Task: estimate the DFT (r2SCAN) result for Nᵢ in monoclinic zirconia (P2₁/c) (charge +3, C1 symmetry, local vibrational mode: the 2nd highest of 3, mainly a stretch of O-N) (remark: its lab check passed, but had no case like this).
Answer: harmonic ¹⁴N → ¹⁵N isotope shift for the defect N atom -25.6 1/cm and ¹⁶O → ¹⁸O isotope shift of the harmonic frequency for an O atom 1.28 Å from the defect N atom -21.7 1/cm